| crystal | case | functional | remark | result |
|---|---|---|---|---|
| pre-reaction complex of the gas-phase protolysis CuI + HCOOH → Cu(HCOO) + HI | singlet | ωB97X-D3(BJ) | - | r_H–I (bond formed during the reaction) 2.88 Å; H-I MBO (bond formed on reaction) 0.12 |
| pre-reaction complex of the gas-phase protolysis NbI$_5$ + N$_2$H$_4$ → Nb(NH$_2$NH)I$_4$ + HI | singlet | ωB97X-D3(BJ) | - | r_H–I (bond formed during the reaction) 2.87 Å; H-I MBO (bond formed on reaction) 0.00 |
| TS structure for the gas-phase reaction between HfI$_4$ and B(OH)(OSiH$_3$)$_2$ forming Hf(OB(OSiH$_3$)$_2$)I3 with loss of HI | singlet path; second reactant: a molecular model of boron's hydroxyl; surface modeled: silica | ωB97X-D3(BJ) | another of the model's groups binds in the highest saddle, which may lie too low | forming H–I bond length 1.74 Å; H–I Mayer bond order (forming bond) 0.72 |